Simulation summary

1. CrNi3 (Pmmn): DFT-r2SCAN (remark: not the ground state) electronic DOS in a window of about ±0.4 eV centered on the Fermi energy 1.304 states/eV per atom, DOS spin polarization near EF 47.94 %, maximum spin magnetic moment on a single atom 2.381 Bohr magnetons
2. KInOSe (Pmm2): LAK electronic DOS in a window of about ±0.4 eV centered on the Fermi energy 0.076 states/eV per atom
3. MnCoRu2O6 (R3), (1,1) superlattice: DFT-PBEsol (remark: not the ground state) electronic DOS in a window of about ±0.4 eV centered on the Fermi energy 0.811 states/eV per atom, DOS spin polarization near EF -5.33 %, maximum spin magnetic moment on a single atom 2.768 Bohr magnetons
4. Hf2PdZn (P4/mmm): DFT-PBE electronic DOS in a window of about ±0.4 eV centered on the Fermi energy 0.766 states/eV per atom